Calculated properties

At the r2SCAN+U level, BaFe$_{2}$F$_{7}$ (space group P2$_{1}$/c) shows a 5p orbital population per Ba atom (occupied states) of 6.0, an occupied Ba 5p band centre relative to the VBM of -12.09 eV, a 3d orbital population per Fe atom (occupied states) of 5.8, an occupied Fe 3d band centre relative to the VBM of -5.48 eV, a 2p orbital population per F atom (occupied states) of 5.7 and an occupied F 2p band centre relative to the VBM of -5.18 eV. At the r2SCAN level, La$_{6}$CuIn$_{2}$ (space group P$\bar{6}$2m) shows a 5d orbital population per La atom (occupied states) of 2.2, a centre of gravity of the occupied La 5d states with respect to the Fermi energy of -1.16 eV, a 4f orbital population per La atom (occupied states) of 0.1, a centre of gravity of the occupied La 4f states with respect to the Fermi energy of -0.80 eV, a 3d orbital population per Cu atom (occupied states) of 9.6 and a centre of gravity of the occupied Cu 3d states with respect to the Fermi energy of -3.36 eV. According to r2SCAN, Sr$_{2}$Au$_{3}$Zn$_{5}$ (space group P$\bar{4}$m2) has a 5d orbital population per Au atom (occupied states) of 9.8, a centre of gravity of the occupied Au 5d states with respect to the Fermi energy of -4.67 eV, a 3d orbital population per Zn atom (occupied states) of 10 and a centre of gravity of the occupied Zn 3d states with respect to the Fermi energy of -7.41 eV. At the r2SCAN level, Sc$_{4}$IrGa$_{3}$ (space group P4/mmm) shows a 3d orbital population per Sc atom (occupied states) of 1.9, a centre of gravity of the occupied Sc 3d states with respect to the Fermi energy of -2.30 eV, a 5d orbital population per Ir atom (occupied states) of 8.1, a centre of gravity of the occupied Ir 5d states with respect to the Fermi energy of -3.16 eV, a 4s orbital population per Ga atom (occupied states) of 1.2 and a centre of gravity of the occupied Ga 4s states with respect to the Fermi energy of -6.77 eV. At the r2SCAN level, Mo2AsS2 (space group P21/m) shows a 3p orbital population per S atom (occupied states) of 4.2 and a centre of gravity of the occupied S 3p states with respect to the Fermi energy of -4.58 eV. According to r2SCAN+rVV10, Y$_{5}$SbSe$_{4}$ (space group Immm) has a 4d orbital population per Y atom (occupied states) of 2.2, a 5s orbital population per Sb atom (occupied states) of 1.4, a centre of gravity of the occupied Sb 5s states with respect to the Fermi energy of -10.25 eV, a 5p orbital population per Sb atom (occupied states) of 3.9, a centre of gravity of the occupied Sb 5p states with respect to the Fermi energy of -3.22 eV and a 4p orbital population per Se atom (occupied states) of 4.6. According to r2SCAN, Sc4Pd2PtAu (space group R-3m) has a 3d orbital population per Sc atom (occupied states) of 1.8, a centre of gravity of the occupied Sc 3d states with respect to the Fermi energy of -2.59 eV, a 4d orbital population per Pd atom (occupied states) of 9.3, a centre of gravity of the occupied Pd 4d states with respect to the Fermi energy of -3.54 eV, a 5d orbital population per Pt atom (occupied states) of 9.0 and a centre of gravity of the occupied Pt 5d states with respect to the Fermi energy of -3.95 eV. At the r2SCAN level, La$_{2}$Pd$_{4}$ZnSn$_{3}$ (space group P$\bar{4}$m2) shows a 3d orbital population per Zn atom (occupied states) of 10, a centre of gravity of the occupied Zn 3d states with respect to the Fermi energy of -7.33 eV, a 5s orbital population per Sn atom (occupied states) of 1.4, a centre of gravity of the occupied Sn 5s states with respect to the Fermi energy of -7.73 eV, a 5p orbital population per Sn atom (occupied states) of 2.9 and a centre of gravity of the occupied Sn 5p states with respect to the Fermi energy of -2.70 eV. At the r2SCAN level, Ti$_{4}$V$_{3}$Ni$_{5}$ (space group Amm2) shows a 3d orbital population per Ti atom (occupied states) of 2.9, a centre of gravity of the occupied Ti 3d states with respect to the Fermi energy of -1.69 eV, a 3d orbital population per V atom (occupied states) of 4.0, a centre of gravity of the occupied V 3d states with respect to the Fermi energy of -1.89 eV, a 3d orbital population per Ni atom (occupied states) of 8.8 and a centre of gravity of the occupied Ni 3d states with respect to the Fermi energy of -2.68 eV. According to r2SCAN, YPt10Bi (space group Pmmm) has a 6p orbital population per Bi atom (occupied states) of 2.6 and a centre of gravity of the occupied Bi 6p states with respect to the Fermi energy of -4.42 eV. At the r2SCAN level, UPt$_{2}$Si$_{2}$ (space group C2/m) shows a 6d orbital population per U atom (occupied states) of 2.7, a centre of gravity of the occupied U 6d states with respect to the Fermi energy of -3.48 eV, a 5f orbital population per U atom (occupied states) of 3.0, a centre of gravity of the occupied U 5f states with respect to the Fermi energy of -0.65 eV, a 5d orbital population per Pt atom (occupied states) of 8.9 and a centre of gravity of the occupied Pt 5d states with respect to the Fermi energy of -4.45 eV. At the r2SCAN level, BaEr$_{2}$O$_{4}$ (space group Pnma) shows a 5p orbital population per Ba atom (occupied states) of 5.9, an occupied Ba 5p band centre relative to the VBM of -10.62 eV, a 5d orbital population per Er atom (occupied states) of 1.3, an occupied Er 5d band centre relative to the VBM of -1.97 eV, a 2p orbital population per O atom (occupied states) of 5.1 and an occupied O 2p band centre relative to the VBM of -1.36 eV. At the r2SCAN level, La8IrAg2 (space group C2/m) shows a 5d orbital population per La atom (occupied states) of 2.3, a centre of gravity of the occupied La 5d states with respect to the Fermi energy of -1.30 eV, a 4f orbital population per La atom (occupied states) of 0.1, a centre of gravity of the occupied La 4f states with respect to the Fermi energy of -1.17 eV, a 5d orbital population per Ir atom (occupied states) of 7.9 and a centre of gravity of the occupied Ir 5d states with respect to the Fermi energy of -2.62 eV. At the r2SCAN level, Nb$_{3}$V$_{3}$Pt$_{2}$ (space group Pmm2) shows a 4d orbital population per Nb atom (occupied states) of 4.3, a centre of gravity of the occupied Nb 4d states with respect to the Fermi energy of -2.52 eV, a 3d orbital population per V atom (occupied states) of 3.9, a centre of gravity of the occupied V 3d states with respect to the Fermi energy of -1.57 eV, a 5d orbital population per Pt atom (occupied states) of 8.7 and a centre of gravity of the occupied Pt 5d states with respect to the Fermi energy of -4.49 eV. According to r2SCAN, CaPdNpSe$_{3}$ (space group P2$_{1}$/m) has a 4d orbital population per Pd atom (occupied states) of 9.2, a centre of gravity of the occupied Pd 4d states with respect to the Fermi energy of -2.35 eV, a 6d orbital population per Np atom (occupied states) of 2.2, a 5f orbital population per Np atom (occupied states) of 4.1, a centre of gravity of the occupied Np 5f states with respect to the Fermi energy of -0.84 eV and a 4p orbital population per Se atom (occupied states) of 4.7. According to r2SCAN+U, RbNpO$_{2}$(CO$_{3}$) (space group Pmn2$_{1}$) has a 2p orbital population per C atom (occupied states) of 1.4, an occupied C 2p band centre relative to the VBM of -7.21 eV, a 2p orbital population per O atom (occupied states) of 4.6 and an occupied O 2p band centre relative to the VBM of -3.79 eV. According to r2SCAN, TaNiRuRh (space group Pmmm) has a 4d orbital population per Rh atom (occupied states) of 8.2 and a centre of gravity of the occupied Rh 4d states with respect to the Fermi energy of -3.25 eV. At the r2SCAN level, Y$_{3}$Zn$_{2}$Ga (space group P4/mmm) shows a 4p orbital population per Ga atom (occupied states) of 2.4 and a centre of gravity of the occupied Ga 4p states with respect to the Fermi energy of -1.90 eV. At the r2SCAN level, AgZn6Ga (space group Amm2) shows a 4d orbital population per Ag atom (occupied states) of 9.8, a centre of gravity of the occupied Ag 4d states with respect to the Fermi energy of -5.71 eV, a 3d orbital population per Zn atom (occupied states) of 10, a centre of gravity of the occupied Zn 3d states with respect to the Fermi energy of -7.90 eV, a 4s orbital population per Ga atom (occupied states) of 1.7 and a centre of gravity of the occupied Ga 4s states with respect to the Fermi energy of -6.60 eV. According to r2SCAN, Nd$_{3}$MnGaS$_{7}$ (space group P6$_{3}$) has a 5d orbital population per Nd atom (occupied states) of 1.8, a 3d orbital population per Mn atom (occupied states) of 5.3, an occupied Mn 3d band centre relative to the VBM of -2.68 eV, a 4s orbital population per Ga atom (occupied states) of 0.9, an occupied Ga 4s band centre relative to the VBM of -8.09 eV and a 4p orbital population per Ga atom (occupied states) of 1.7. At the r2SCAN level, Mn$_{4}$Co$_{5}$Zn (space group P4/mmm) shows a 3d orbital population per Mn atom (occupied states) of 5.8, a centre of gravity of the occupied Mn 3d states with respect to the Fermi energy of -2.13 eV, a 3d orbital population per Co atom (occupied states) of 7.9, a centre of gravity of the occupied Co 3d states with respect to the Fermi energy of -1.81 eV, a 3d orbital population per Zn atom (occupied states) of 9.9 and a centre of gravity of the occupied Zn 3d states with respect to the Fermi energy of -7.23 eV. At the r2SCAN level, La$_{2}$Ni$_{4}$Ga$_{5}$ (space group Fmmm) shows a 4s orbital population per Ga atom (occupied states) of 1.1, a centre of gravity of the occupied Ga 4s states with respect to the Fermi energy of -6.84 eV, a 4p orbital population per Ga atom (occupied states) of 2.3 and a centre of gravity of the occupied Ga 4p states with respect to the Fermi energy of -3.36 eV. At the r2SCAN+U level, Bi$_2$CeO$_4$Te (space group P4/mmm) shows a 6p orbital population per Bi atom (occupied states) of 1.6, a centre of gravity of the occupied Bi 6p states with respect to the Fermi energy of -4.89 eV, a 2p orbital population per O atom (occupied states) of 4.8, a centre of gravity of the occupied O 2p states with respect to the Fermi energy of -4.14 eV, a 5s orbital population per Te atom (occupied states) of 1.9 and a centre of gravity of the occupied Te 5s states with respect to the Fermi energy of -10.58 eV. According to r2SCAN, Sc$_{4}$Zn$_{3}$Ge (space group R$\bar{3}$m) has a 3d orbital population per Sc atom (occupied states) of 2.1, a centre of gravity of the occupied Sc 3d states with respect to the Fermi energy of -1.73 eV, a 3d orbital population per Zn atom (occupied states) of 9.9, a centre of gravity of the occupied Zn 3d states with respect to the Fermi energy of -7.39 eV, a 4s orbital population per Ge atom (occupied states) of 1.5 and a centre of gravity of the occupied Ge 4s states with respect to the Fermi energy of -9.04 eV. According to r2SCAN, Ti$_{2}$Pd$_{3}$Pt (space group Cmmm) has a 3d orbital population per Ti atom (occupied states) of 2.7, a centre of gravity of the occupied Ti 3d states with respect to the Fermi energy of -2.40 eV, a 4d orbital population per Pd atom (occupied states) of 9.2, a centre of gravity of the occupied Pd 4d states with respect to the Fermi energy of -3.72 eV, a 5d orbital population per Pt atom (occupied states) of 9.0 and a centre of gravity of the occupied Pt 5d states with respect to the Fermi energy of -3.89 eV. At the r2SCAN level, ordered LaPd$_{2}$Sb$_{1.5}$P$_{0.5}$ (space group P$\bar{4}$m2) shows a 5d orbital population per La atom (occupied states) of 2.1, a centre of gravity of the occupied La 5d states with respect to the Fermi energy of -2.59 eV, a 4f orbital population per La atom (occupied states) of 0.2, a centre of gravity of the occupied La 4f states with respect to the Fermi energy of -1.80 eV, a 4d orbital population per Pd atom (occupied states) of 9.3 and a centre of gravity of the occupied Pd 4d states with respect to the Fermi energy of -3.58 eV. At the r2SCAN level, LaMgRu (space group C2/m) shows a 5d orbital population per La atom (occupied states) of 2.4, a centre of gravity of the occupied La 5d states with respect to the Fermi energy of -1.98 eV, a 4f orbital population per La atom (occupied states) of 0.2, a centre of gravity of the occupied La 4f states with respect to the Fermi energy of -1.45 eV, a 4d orbital population per Ru atom (occupied states) of 7.6 and a centre of gravity of the occupied Ru 4d states with respect to the Fermi energy of -1.90 eV. At the r2SCAN level, Sc$_{8}$CoAl$_{2}$ (space group Immm) shows a 3d orbital population per Sc atom (occupied states) of 1.9, a centre of gravity of the occupied Sc 3d states with respect to the Fermi energy of -1.36 eV, a 3d orbital population per Co atom (occupied states) of 7.9, a centre of gravity of the occupied Co 3d states with respect to the Fermi energy of -2.15 eV, a 3p orbital population per Al atom (occupied states) of 2.9 and a centre of gravity of the occupied Al 3p states with respect to the Fermi energy of -1.93 eV. At the r2SCAN level, LaCoNb$_{2}$N$_{4}$ (space group Cmcm) shows a 4d orbital population per Nb atom (occupied states) of 3.2, a centre of gravity of the occupied Nb 4d states with respect to the Fermi energy of -4.43 eV, a 2p orbital population per N atom (occupied states) of 4.0 and a centre of gravity of the occupied N 2p states with respect to the Fermi energy of -4.98 eV. According to r2SCAN, Na$_{5}$SiP$_{3}$ (space group P2$_{1}$/c) has a 3p orbital population per Si atom (occupied states) of 2.5, a 3p orbital population per P atom (occupied states) of 4.4 and an occupied P 3p band centre relative to the VBM of -1.62 eV. According to r2SCAN, Cr$_{5}$C$_{2}$ (space group C2/c) has a 3d orbital population per Cr atom (occupied states) of 5.1, a centre of gravity of the occupied Cr 3d states with respect to the Fermi energy of -2.52 eV, a 2p orbital population per C atom (occupied states) of 3.3 and a centre of gravity of the occupied C 2p states with respect to the Fermi energy of -5.11 eV. According to r2SCAN, ScNi2Pd (space group P4/mmm) has a 3d orbital population per Sc atom (occupied states) of 2.0, a centre of gravity of the occupied Sc 3d states with respect to the Fermi energy of -2.53 eV, a 3d orbital population per Ni atom (occupied states) of 8.9, a centre of gravity of the occupied Ni 3d states with respect to the Fermi energy of -1.61 eV, a 4d orbital population per Pd atom (occupied states) of 9.3 and a centre of gravity of the occupied Pd 4d states with respect to the Fermi energy of -3.63 eV.